| formula | system | method | remark | final-state contribution to the Zn 2p3/2 core-level shift relative to the substrate peak [eV] |
|---|---|---|---|---|
| hydroxylated wurtzite ZnO(0001) surface with 5.6 OH per nm² in bridge sites | surface Zn atom (bonded to 3 O, and to C of the adsorbate; 1.0 Å below the adsorbate-free surface's top heavy atom) beside reacted InMe3 (split into C2H6In (on O) and CH3 (on Zn)), coverage = 0.92/nm2 | r²SCAN ΔSCF on r²SCAN+rVV10 geometries | its lab check passed, but had no case like this; the slab has an unscreened polarization field; other products may be lower | -0.24 |